| Crystal | Symmetry | Method | Total energy with respect to the Pmn21 structure [meV atom⁻¹] |
|---|---|---|---|
| tetragonal ordered PbS0.5Se0.5 | P4/mmm, No. 123 | PET-OMat-S (machine-learned potential) | 5.21 |